Calculated properties

With DFT-r2SCAN, we obtain for orthorhombic Sc3Zn3Ga (space group Imm2, orthorhombic) a nearest neighbours (Zn–Ga) of 2.47 Å, a nearest neighbours (Zn–Zn) of 2.51 Å, a nearest neighbours (Sc–Zn) of 2.86 Å and a nearest neighbours (Sc–Ga) of 2.90 Å. Calculations on tetragonal Mg2Rh2Ga (space group P4/mbm, tetragonal) with DFT-r2SCAN yield a nearest neighbours (Rh–Ga) of 2.43 Å and a nearest neighbours (Mg–Rh) of 2.67 Å. With r2SCAN+rVV10, we obtain for rhombohedral Ti2PS2 (space group R-3m, rhombohedral) a nearest neighbours (Ti–S) of 2.42 Å and a nearest neighbours (Ti–P) of 2.48 Å. With r2SCAN+U, we obtain for triclinic Li3Cu2HP4O14 (space group P-1, triclinic) a nearest neighbours (H–O) of 1.19 Å, a nearest neighbours (P–O) of 1.50 Å, a nearest neighbours (Li–O) of 1.90 Å and a nearest neighbours (Cu–O) of 1.93 Å. Calculations on monoclinic Sn3Te2Cl2 (space group C2/m, monoclinic) with r2SCAN+rVV10 yield a nearest neighbours (Sn–Cl) of 2.82 Å and a nearest neighbours (Sn–Te) of 2.94 Å. Calculations on rhombohedral Rb3La3ZrSe8 (space group R-3m, rhombohedral) with r2SCAN+rVV10 yield a nearest neighbours (Zr–Se) of 2.74 Å, a nearest neighbours (La–Se) of 2.99 Å and a nearest neighbours (Rb–Se) of 3.42 Å. With DFT-r2SCAN, we obtain for monoclinic KBS3 (space group P21/c, monoclinic) a nearest neighbours (B–S) of 1.90 Å and a nearest neighbours (K–S) of 3.28 Å. With DFT-r2SCAN, we obtain for NiCuZn (space group I4mm) a nearest neighbours (Ni–Cu) of 2.47 Å and a nearest neighbours (Ni–Zn) of 2.47 Å.